At the LDA level, Ti4VCN4 (space group Immm) (-1% isotropic strain within the (001) plane) shows a theoretical bandgap of 0.00 eV.
According to PBE+rVV10L, CoSe (space group P63/mmc) (+1.5% uniaxial strain along [0001], other dimensions held) has a theoretical bandgap of 0.00 eV.
At the HSE06@PBE level, a free-standing 2D crystal of ordered WSe1.5S0.5 (biaxially strained in plane by +2.4%) shows a theoretical bandgap of 1.81 eV.
At the PW91 level, matlockite-type BaFI (space group P4/nmm) shows a theoretical bandgap of 4.04 eV.